the intermetallic TiFe₅ (131) surface in Cmmm, orthorhombic was studied in r2SCAN meta-GGA, where its surface energy per unit area equals 2.40 J m⁻². Within r2SCAN+rVV10, the intermetallic SrRh₄Bi₁₂ (100) surface in Im3̄, cubic is found to have a surface energy per unit area of 0.76 J m⁻². the Ba₁₅CdO₄F₂₄ (010) surface in Cm, monoclinic was studied in r2SCAN meta-GGA, where its surface energy per unit area equals 0.43 J m⁻². The (103) facet of Mg₃ZnTe₄ (magnesium zinc telluride) in I4̄2m, tetragonal was studied in r2SCAN+rVV10, where its surface energy per unit area equals 0.55 J m⁻². The (112) surface of Hf2Ge in I4/mcm was studied in r2SCAN meta-GGA, where its surface energy per unit area equals 2.12 J m⁻². Within r2SCAN meta-GGA, the (0001) facet of BaNb₂V₂O₁₁ (barium niobium vanadium oxide) in R3̄m, rhombohedral (remark: may be polar) is found to have a surface energy per unit area of 1.70 J m⁻². Within r2SCAN+rVV10, the (10-12) surface of LaNi4B in P6/mmm (no spin) is found to have a surface energy per unit area of 2.04 J m⁻². The (116) surface of ThCu2Ge2 in I4/mmm was studied in GGA-PBEsol, where its surface energy per unit area equals 1.32 J m⁻². the intermetallic Pt₂Cd (100) surface in Fd3̄m, cubic was studied in r2SCAN+rVV10 (remark: perhaps lowered by a distortion), where its surface energy per unit area equals 1.45 J m⁻². Within r2SCAN meta-GGA, the intermetallic Y₂Co₃Al₉ (110) surface in Cmcm, orthorhombic (ISPIN = 1) is found to have a surface energy per unit area of 1.68 J m⁻². the Bi₇O₅F₁₁ (110) surface in C2, monoclinic was studied in r2SCAN meta-GGA, where its surface energy per unit area equals 0.36 J m⁻². Within r2SCAN meta-GGA, the (111) surface of Mg7In8CrF40 in P-1 is found to have a surface energy per unit area of 0.84 J m⁻². Within r2SCAN+rVV10, the intermetallic SrAu₂Bi₄ (310) surface in P4₂/mnm, tetragonal is found to have a surface energy per unit area of 0.51 J m⁻². the intermetallic NiIr₈ (411) surface in I4/mmm, tetragonal (ISPIN = 1) was studied in r2SCAN meta-GGA, where its surface energy per unit area equals 2.75 J m⁻². The (210) surface of CdBeSe2 in Pna21 was studied in r2SCAN meta-GGA, where its surface energy per unit area equals 0.39 J m⁻². Within r2SCAN meta-GGA, the LiGa₃As₂Te₂ (100) surface in P4̄m2, tetragonal (remark: may be polar) is found to have a surface energy per unit area of 0.54 J m⁻².